Calculated properties

MeOH adsorbed on bare Ge(111), with adatoms and rest atoms (2×2), not dissociated, surface concentration 0.60E14 cm-2; r2SCAN+rVV10; energy cost of deforming the surface to its adsorbed geometry: 0.04 eV; adsorbate strain energy (distortion/interaction analysis): 0.01 eV; E_int between the deformed adsorbate and surface: -0.46 eV; nonlocal correlation contribution to the adsorption energy (dispersion): -0.14 eV; ΔZPE_ads: 0.03 eV; highest-frequency harmonic mode of the adsorbate: 3557 cm⁻¹
the reaction CH2CHCCH* → CHCHCCH* + H* on Al-terminated NiAl(100); rev-vdW-DF2; stretched C-H bond length in the TS geometry (bond breaking): 1.80 Å; imaginary frequency of the transition state (magnitude, rigid slab): 877 cm⁻¹; q_Bader(ads) at the TS: -3.50 e; ZPE difference between transition state and initial state: -0.20 eV
amorphous In-Zn-O with In:Zn = 2:1, In atom (bonded to 5 O; 3.97 Å from the defect) at two interstitial H from a split H2 (charge 0; as one H on metal and a hydroxyl; the metals nearest to either H are Zn at 1.8 Å, In at 2.0 Å, Zn at 2.5 Å, In at 2.6 Å and In at 2.6 Å); LAK on r2SCAN geometries (remark: such values missed their lab check, which had only other elements; a learned potential made the glass); ¹¹⁵In quadrupolar coupling constant C_Q: -95 MHz
adsorbate-free Ru(0001), band of the C-O stretch of CO bonded to Ru (mixed with the C-O stretch of CO bonded to W; one mode per cell) at the reacting site before the step W(CO)5* → W(CO)4* + CO* (earlier: W(CO)6 dissociates at its bond to CO), simulation cell of 1.0 nm²; GGA-PBEsol; mean length of the bonds involved in the stretch: 1.159 Å